First-principles data

trigonal Ga6N5P (P3m1, no. 156) was studied in PET-OMAD-S (machine-learned potential) (remark: without LO-TO splitting), where its maximum zone-center phonon frequency (no LO-TO splitting) equals 676 1/cm.
orthorhombic Ca2BiNbO6 (Amm2, no. 38) was studied in r2SCAN meta-GGA, where its volume per atom equals 21 A^3/atom.